Computed values

compound & symmetry & theory & formation energy [eV per atom] \\
\hline
C$_{2}$Ca$_{2}$GaN$_{5}$ & P2$_{1}$, #4 & r2SCAN & -0.85 \\
AsCuF$_{7}$Sr & P$\bar{1}$, #2 & r2SCAN & -2.70 \\